DFT results

Rb₃Na₃MgI₈ (R3̄m) by r2SCAN+rVV10 => mean Bader basin volume (Rb) 29.7 Å³, mean Bader basin volume (Na) 10.4 Å³, mean Bader basin volume (Mg) 6.9 Å³, mean Bader basin volume (I) 56.3 Å³
LaPt₃Sn (P4mm) by r2SCAN meta-GGA => bulk modulus 118 GPa
EuNpO3 (Pnma), 151Eu Mössbauer spectrum by r2SCAN meta-GGA => isomer shift against EuF3 (Eu) -10.6 mm/s, quadrupole coupling (Eu) -18.12 mm/s, field gradient Vzz (Eu) -14.4 ×10²¹ V/m², field gradient's asymmetry (Eu) 0.69
C₇H₁₉IN₂ (P2₁) by r2SCAN meta-GGA => r2SCAN gap without the coupling 5.22 eV
Cu₃Mn₂F₁₂·12H₂O (P1̄) by r2SCAN+U => electron mass (at 7° from [1−10]) 45 m_e
Ca₃PdSn₃ (C2/m) by r2SCAN meta-GGA => states at the Fermi level 0.29 per eV per atom
Ca3YZn4 (P4/mmm) by r2SCAN meta-GGA => mean Bader charge (Ca) 1.29 e, mean Bader charge (Y) 1.48 e, mean Bader charge (Zn) -1.34 e
Ca3U2PuN6 (C2/m) by r2SCAN meta-GGA => site moments (U) 1.27 μB, site moments (Pu) 4.23 μB